{"compound": "ordered LiBr0.5I0.5", "space_group": "I-42d, no. 122", "method": "r2SCAN+D4", "electron effective mass [mₑ]": 0.38}